Computed values

When the gas-phase dissociative ionization e⁻ + GeH(NMe2)2 → GeH(NMe2) + NMe2⁺ (rearranged) + 2 e⁻ is calculated with PBE0-D3(BJ)//ωB97X-D3(BJ) (remark: not checked against measurements), the 0 K thermochemical limit for the reaction is 7.17 eV. When the reaction La-O + H2O → La-OH + H-O of one molecule with one La-O bond in La2O3 in the amorphous state (lowest value found among bonds of this type) is calculated with r2SCAN on r2SCAN+rVV10 geometries (remark: the same calculation in r2SCAN+rVV10 missed its lab check on reaction energies; a learned potential made the glass; the search is unsure in glasses with a metal; the attacked bond doesn't fully break), the product-state energy with the free molecule plus empty glass as the zero of energy (negative = more stable) is -1.90 eV. We ran r2SCAN meta-GGA on W diffusion along the coincidence interface of Mo(110) with Ta-terminated WC-type TaN(0001) (matched at 15:14 surface cells, rotated by 0.4°, TaN strained by 1.4% and -0.7%) (remark: this method missed its lab check; an idealized interface) and found that its ΔE_seg (reference: most stable solute site in bulk Mo, negative = segregation favored) is -0.01 eV. We ran HSE06 hybrid DFT on the (Ag_Zn–Li_Zn) defect complex in wurtzite zinc monoxide in P63mc (charge 0, spin 1, about Cs symmetry, nucleus: O with 3 Zn at 1.95 to 1.99 Å and 1 Ag at 2.12 Å, 2.12 Å from the atom with the most spin, mean of 2 alike) and found that its smallest-magnitude principal value of the ¹⁷O hyperfine tensor is -2.86 MHz, its intermediate-magnitude principal value of the ¹⁷O hyperfine tensor is 3.58 MHz, its ¹⁷O principal hyperfine coupling constant (largest in magnitude) is -34.1 MHz and its core-polarisation term of the isotropic ¹⁷O HFCC is 12.5 MHz. We ran B3LYP-D4/C-PCM on the third transition state for cleavage of the Sn–O bond in the SnO2 cluster model Sn(OH)F2-OSn(OH)3 by HF2⁻ in aqueous solution (3 further explicit waters, etchant at 1 mol/L, a path on which the metal first binds the new group; at this point: Sn-O forms and Sn-O breaks) and found that its Sn(central)–O(leaving) bond length is 2.559 Å, its abs(ν_imag) is 76 cm-1, its incipient Sn–O bond length is 2.359 Å and its angle between the incoming and leaving groups at the reaction center is 61 deg. When an ordered monolayer of the sulfonic acid C10H5F17O3S (R-SO3H → RSO3* + H*, R = 1H,1H,2H,2H-perfluorodecyl, H* on a surface anion) on bare AlN(10-10) surface (coverage 3.24 molecules nm⁻², 1 per surface cell) is calculated with rev-vdW-DF2, the count of tail torsion angles in the gauche state is 0 per cell, the average number of bonds anchoring the adsorbate to the surface is 2 per molecule and the average distance from the adsorbate's O to the surface Al atoms it is bonded to is 1.89 Å. We ran r2SCAN meta-GGA on an In atom (bonded to 6 O; 3.88 Å from the defect) at an O vacancy (charge 0; the missing O was bonded to 1 In and 2 Ga; nearest metals In at 1.5 Å, Ga at 1.8 Å, Ga at 2.5 Å, Ga at 3.0 Å and Ga at 3.6 Å) in amorphous In-Ga oxide (In:Ga = 1:1) (remark: such values missed their lab check, which had only other elements; a learned potential made the glass) and found that its ¹¹⁵In NQCC (C_Q) is 232 MHz and its quadrupole asymmetry parameter η is 0.15. We ran rev-vdW-DF2 on an ordered monolayer of the aminosilane C14H16F17NSi (O-H* + R-SiMe2(NMe2) → O-SiMe2R* + HNMe2, R = 1H,1H,2H,2H-perfluorodecyl) on hydroxylated monoclinic ZrO2(-111), with 4.5 bridging OH per nm² (2.25 molecules per nm², 1 per cell) (remark: this kind of calculation missed its lab check; such tilts were far too large) and found that its chain tilt angle from the surface normal is 50 deg.